Calculated properties

When MnS2 [P-3m1] is calculated with LDA (VWN), the D(E) averaged from about 0.4 eV below to about 0.4 eV above E$_{F}$ is 0.504 states/eV per atom, the spin polarisation near the Fermi level is -27.81 % and the maximum atom-resolved spin moment is 2.739 μ_B. Measurements on MnS2 (pyrite, Pa-3) find an ordered moment of 5 μB (for Mn).
We ran DFT (PBEsol) on NbTaAl [P63/mmc] and found that its D(E) averaged from about 0.4 eV below to about 0.4 eV above E$_{F}$ is 0.716 states/eV per atom.
When Ti3Sn [Pm-3n] is calculated with HSE03, the D(E) averaged from about 0.4 eV below to about 0.4 eV above E$_{F}$ is 1.264 states/eV per atom.
We ran r2SCAN+D3(BJ) on tantalum niobium sulfide (TaNbS$_{4}$) [P3m1] (4/4 superlattice) and found that its D(E) averaged from about 0.4 eV below to about 0.4 eV above E$_{F}$ is 0.540 states/eV per atom.
We ran vdW-DF-cx on intermetallic Mg$_{5}$Cd$_{5}$Y$_{2}$ [Pmma] (2/2 superlattice) and found that its D(E) averaged from about 0.4 eV below to about 0.4 eV above E$_{F}$ is 0.526 states/eV per atom.
We ran r2SCAN+rVV10 on hafnium zirconium nickel germanide (HfZrNi$_{2}$Ge$_{4}$) [P4mm] and found that its D(E) averaged from about 0.4 eV below to about 0.4 eV above E$_{F}$ is 0.595 states/eV per atom.
When La$_{2}$Rh$_{2}$Pd$_{2}$BiSbAs$_{2}$ [P4mm] (1/1 superlattice) is calculated with mTASK, the D(E) averaged from about 0.4 eV below to about 0.4 eV above E$_{F}$ is 0.366 states/eV per atom.
When intermetallic VPt$_{2}$Ga [P6$_{3}$/mmc] is calculated with DFT (r2SCAN), the D(E) averaged from about 0.4 eV below to about 0.4 eV above E$_{F}$ is 0.928 states/eV per atom, the spin polarisation near the Fermi level is 50.04 % and the maximum atom-resolved spin moment is 1.478 μ_B.